CuMnPt6 (Fm-3m) by r²SCAN -> unscreened intraband plasma energy 5.51 eV, minimum unscreened plasma energy over polarizations 5.43 eV, plasmonic quality factor −ε1/ε2 at 633 nm 0.46, solar absorptivity of the opaque material 26 %, VLT (10 nm film) 17 %, average imaginary part of the interband relative permittivity (800–2500 nm) 60
Cl6InK3 (P2_1/c) by r2SCAN+rVV10 -> distance to the convex hull 0.0 meV per atom, cohesive energy per atom 3.35 eV per atom, theoretical density 2.68 g/cm³